First-principles data

We ran HSE06 on r2SCAN+rVV10 geometries on t-phase HfO2 (P42/nmc) with 6.25% In (cation-site basis) and 1.56% compensating O vacancies (O-site basis) (0% biaxial strain relative to the polar phase's (001) plane, lowest-energy orientation for this phase, one Hf30In2O63 SQS cell) (remark: the same calculation in r2SCAN+rVV10 missed its lab check; the tetragonal cell is distorted, and is tetragonal only on average) and found that its relative energy with respect to the ferroelectric Pca2_1 film is 47.6 meV per formula unit.